Computed values

Compound & Symmetry & System & Functional & Remark & Result & lab value \\
\hline
SrMg$_{6}$Al$_{2}$ & P4/mmm, #123 & neutral missing Mg atom (site 2 of 3), 72-atom cell, chemical potentials of the pure elements & HSE06 & doubtful: it includes the strain energy of another functional's geometry & formation enthalpy 0.8 eV & - \\
anticotunnite Li$_{2}$O & - & - & DD-r2SCANH & - & computed largest E$_{g}$ near the Fermi energy 9.443 eV; computed E$_{LUMO}$ − E$_{HOMO}$ 9.443 eV & Li2O (Fm-3m): band gap = 8.0 eV (single crystal) \\
Ga3SSeTe & - & Al_Ga (next to 1 Ga, 1 S and 2 Te) in a sheet, 8.33% Al & HISS & doubtful: the k-mesh, or the interpolation on it, may be too coarse & VBM depth below vacuum 6.0 eV & - \\
Ca$_{2}$CrNbO$_{6}$ & P2$_{1}$/c, #14 & - & r2SCAN+rVV10 & not the ground state & net magnetization 0.3 Bohr magnetons per atom & - \\